{"compound": "θ-Al2O3", "system": "Mg-for-Al substitution, charge 0, spin 1/2, on the Al site with 6 O at a mean 1.93 Å, about C1 symmetry, nucleus: Al with 4 O at 1.73 to 1.83 Å, 1.83 Å from the atom with the most spin", "method": "r2SCAN on HSE06 geometries", "remark": "HSE06, which gave the structure, may spread the hole too far", "²⁷Al nuclear quadrupole coupling constant (NQCC) [MHz]": 8.63, "Voronoi spin population of the atom [electrons]": -0.005}
{"compound": "m-HfO2", "system": "defect pair of Cu in an interstitial position and an In-for-Hf substitution, charge -1, spin 1/2, about C1 symmetry, nucleus: O with 4 Hf at 2.09 to 2.30 Å and 1 Cu at 2.27 Å, 2.27 Å from the atom with the most spin", "method": "hybrid DFT (HSE06)", "remark": "this charge is never the stable one", "Fermi contact hyperfine coupling a_iso of ¹⁷O [MHz]": -47.8, "¹⁷O dipolar hyperfine coupling T (A∥ = a_iso + 2T) [MHz]": -9.73, "CQ(¹⁷O) [MHz]": 1.10, "ηQ": 0.26, "Voronoi spin population of the atom [electrons]": 0.072, "PAW-sphere s spin population of the atom [electrons]": 0.005}